compound & symmetry & system & functional & remark & frequency at which the cumulative κL reaches 50% of its total [THz] & phonon MFP Λ at κ_cum/κL = 50% [nm] \\
\hline
4H-SiC & - & yttrium-on-carbon substitution (Y_C), 4H, C k site, +3 charge state, off-center Y, resembling a vacancy–interstitial pair, free-carrier scattering neglected, defect concentration 1×10²⁰ cm⁻³, 300 K, RTA & r2SCAN + T-matrix and Boltzmann transport & this method missed its lab check on dopants that give free carriers; the defect's scattering is probably a little low & 2.1 & 2700 \\
MgO & Fm-3m & Sn on Mg's site, neutral, 1e20 defects/cm³, 300 K, relaxation-time approximation & PBEsol (partly with r2SCAN force constants) + T-matrix and Boltzmann transport & the same calculation in r2SCAN missed its lab check & 6.4 & 21 \\
alpha-Al2O3 & - & iron-on-aluminum substitution (Fe_Al), neutral charge state, spin moment 5 μB, defect density 1×10²⁰ cm⁻³, within the RTA at 300 K & HSE06 (partly with r2SCAN force constants) + T-matrix and Boltzmann transport & the same calculation in r2SCAN missed its lab check; leaves out scattering by the defect's spin or reorientation & 4.5 & 53 \\
alpha-Ga2O3 & - & carbon-on-gallium substitution (C_Ga), BTE-RTA, T = 300 K, off-centre C with q = +1, n_def = 1 × 10^20 cm^-3, phonon–electron scattering omitted & r2SCAN + T-matrix and Boltzmann transport & this method missed its lab check on dopants that give free carriers; the defect's scattering is probably a little low & 2.3 & 67 \\
zinc-blende GeSi & F-43m & vacancy on Ge's site, ordered model, charge +2, no free-carrier scattering, 1e20 defects/cm³, 300 K, relaxation-time approximation & HSE06 (partly with r2SCAN force constants) + T-matrix and Boltzmann transport & the same calculation in r2SCAN missed its lab check on dopants that give free carriers; from a small supercell, whose images affect the defect strongly; the real, disordered material conducts heat much less well; a lower structure may have been missed; this charge state may not be the stable one; rough, as an atom is too loosely held to be harmonic & 2.0 & 36 \\
zinc-blende GaAs & F-43m, No. 216 & sulfur-on-arsenic substitution (S_As), q = +1, defect density 1×10²⁰ cm⁻³, RTA at 300 K, without phonon-carrier scattering & HSE06 (partly with r2SCAN force constants) + T-matrix and Boltzmann transport & the same calculation in r2SCAN missed its lab check on dopants that give free carriers; the defect's scattering is probably a little low & 1.7 & 230 \\
ZnInGaO4 & R3m & vacancy on O's site, ordered model, (1 Zn + 3 In)-coordinated O site, charge +2, no free-carrier scattering, 1e20 defects/cm³, 300 K, relaxation-time approximation & PBEsol (partly with r2SCAN force constants) + T-matrix and Boltzmann transport & the same calculation in r2SCAN missed its lab check on dopants that give free carriers; the defect's scattering is probably a little low; the real, disordered material conducts heat much less well; a lower structure may have been missed; this charge state may not be the stable one & 1.3 & 220 \\
monoclinic HfO2 & - & calcium-on-hafnium substitution (Ca_Hf), q = -2, defect density 1×10²⁰ cm⁻³, RTA at 300 K, without phonon-carrier scattering & r2SCAN + T-matrix and Boltzmann transport & this method missed its lab check on dopants that give free carriers; the defect's scattering is probably a little low; the host's anharmonic force constants fit less well than usual & 2.2 & 42 \\
wurtzite AlN & P6_3mc, No. 186 & barium-on-aluminum substitution (Ba_Al), q = -1, defect density 1×10²⁰ cm⁻³, RTA at 300 K, without phonon-carrier scattering & PBEsol (partly with r2SCAN force constants) + T-matrix and Boltzmann transport & the same calculation in r2SCAN missed its lab check on dopants that give free carriers; the defect's scattering is probably a little low; from a small supercell, whose images affect the defect strongly & 6.5 & 45 \\
zinc-blende BP & - & carbon interstitial (C_i), defect charge +1, spin moment 1 μB, 1×10²⁰ defects per cm³, 300 K, BTE-RTA, phonon-electron scattering not included & r2SCAN + T-matrix and Boltzmann transport & this method missed its lab check on dopants that give free carriers; leaves out scattering by the defect's spin or reorientation & 3.4 & 800 \\
zinc-blende InP & - & arsenic-on-phosphorus substitution (As_P), charge state 0, defect concentration 1×10²⁰ cm⁻³, T = 300 K, within the RTA & HSE06 (partly with r2SCAN force constants) + T-matrix and Boltzmann transport & the same calculation in r2SCAN missed its lab check & 1.4 & 480 \\
diamond (C) & - & substitutional niobium atom (Nb_C), charge state -1, 2 unpaired electrons, free-carrier scattering neglected, defect concentration 1 × 10²⁰ cm⁻³, T = 300 K, RTA & PBEsol (partly with r2SCAN force constants) + T-matrix and Boltzmann transport & the same calculation in r2SCAN missed its lab check on dopants that give free carriers; leaves out scattering by the defect's spin or reorientation; from a small supercell, whose images affect the defect strongly & 11 & 170 \\